Simulation summary

With vdW-DF-cx, we obtain for NbNi in #11 (remark: without LO-TO splitting) a highest phonon wavenumber at q = 0 (without LO–TO splitting) of 267 cm^-1.
Calculations on Cd4SnSe2Te3 in R3m (on the lattice of Pb4SnSe2Te3) with PET-OMAD-S (machine-learned potential) (remark: without LO-TO splitting) yield a highest phonon wavenumber at q = 0 (without LO–TO splitting) of 143 cm^-1.
Experiment gives unstrained NbC (Fm-3m) a zone-centre TO phonon of 17 THz (zone-centre optical mode, TO and LO not distinguished). With PET-MAD-S 1.6 (machine-learned potential), we obtain for rocksalt niobium carbide (+2.25% uniaxial strain parallel to [111]) (remark: without LO-TO splitting) a highest phonon wavenumber at q = 0 (without LO–TO splitting) of 422 cm^-1.
Calculations on AlInCaGe<sub>2</sub> in #156 with PBEsol (remark: without LO-TO splitting) yield a highest phonon wavenumber at q = 0 (without LO–TO splitting) of 269 cm^-1.
With PBEsol, we obtain for BaCdOPo in P63mc (remark: without LO-TO splitting) a highest phonon wavenumber at q = 0 (without LO–TO splitting) of 483 cm^-1.
Calculations on NiAgY in #74 with PBEsol (remark: without LO-TO splitting) yield a highest phonon wavenumber at q = 0 (without LO–TO splitting) of 250 cm^-1.
With optB88-vdW, we obtain for zincblende calcium telluride (remark: without LO-TO splitting) a highest phonon wavenumber at q = 0 (without LO–TO splitting) of 170 cm^-1.
With PET-OMat-S (machine-learned potential), we obtain for InGa4N2As3 in R3m (remark: without LO-TO splitting) a highest phonon wavenumber at q = 0 (without LO–TO splitting) of 560 cm^-1.